{"compound": "nitrided SiO2/4H-SiC (polar faces)", "system": "C atom (bonded to 4 Si at 1.86 to 2.00 Å; 2.8 Å from the defect's centre; 1.3 Å into the 4H-SiC from the interface at the Si face (0001) of 4H-SiC) at interstitial H (charge -1; 1.5 Å into the amorphous SiO2 from the interface at the Si face (0001) of 4H-SiC) in a stack", "method": "r²SCAN ΔSCF on HSE06 geometries", "remark": "atoms' shifts narrowly missed their lab check; one small model of the interface; includes a wider rearrangement of the stack; atoms move off their sites", "ΔBE(C 1s) vs. the interior average of defect-free 4H-SiC [eV]": -0.80}
{"compound": "H/Ru(0001) (1 ML, fcc hollow)", "system": "C atom (in a molecule with no bond to the surface; bonded to 3 H and O; 7.3 Å above the adsorbate-free surface's top heavy atom) of intact adsorbed Hf(OMe)4, adsorbed at a surface density of 0.99 × 10¹⁴ per cm²", "method": "RPBE ΔSCF on r²SCAN+rVV10 geometries", "remark": "not checked against measurements; the hole is probably overscreened in this small cell; a charge-transfer final state, so the main line may lie higher", "core-level C 1s binding-energy shift (relative to C bonded to 3 H and O in gaseous Hf(OMe)4, after adding the adsorbate-free surface's work function) [eV]": 0.27}